First-principles data

An In atom (neighbours O at 2.05, 2.06, 2.15, 2.15 and 2.24 Å; nearest metal In at 3.20 Å; 2.44 Å from the defect) at an O vacancy (charge +2; the missing O was bonded to 2 In and 2 Zn; nearest metals Zn at 2.3 Å, In at 2.4 Å, In at 2.4 Å, Zn at 2.7 Å and In at 3.8 Å) in a-In-Zn-O (cation ratio In:Zn = 5:1) was studied in HSE06 ΔSCF on r2SCAN geometries (remark: not checked against measurements; a learned potential made the glass; without the cell's charged background, about 0.2 eV higher per unit of positive charge), where its In 3d BE shift vs. mean In BE of the defect-free film equals 0.47 eV.

An In atom (with a share of the trapped electrons; neighbours O at 2.16, 2.17, 2.22, 2.26 and 2.30 Å; nearest metal In at 3.03 Å; 1.9 Å from the defect) at an O vacancy with one H 2.4 Å away (charge -1; as H on metal; the missing O was bonded to 3 In and 1 Ga; the metals nearest to the vacant site are Ga at 1.4 Å, In at 1.9 Å, In at 2.1 Å, In at 2.5 Å and Ga at 3.4 Å) in InGaZnO$_4$ in the amorphous state was studied in r2SCAN ΔSCF (remark: not checked against measurements; a learned potential made the glass; it may ionize in a larger cell; metals trap two of the electrons, and in HSE06 such forms are almost never as stable as charge +1; without the cell's charged background, about 0.2 eV higher per unit of positive charge), where its In 3d BE shift vs. mean In BE of the defect-free film equals -0.35 eV.